Compound  Symmetry  System  Theory  r2SCAN+vdW average phonon linewidth-to-frequency ratio at 300 K [%]
tetragonal Cs3Bi2Sb5 (cesium bismuth antimonide)  P41, No. 76  temperature: 300  Boltzmann equation in r2SCAN+rVV10  9.1
monoclinic CsTlCdTe3 (cesium thallium cadmium telluride)  Cc, No. 9  temperature: 300  Boltzmann equation in r2SCAN+rVV10  13.0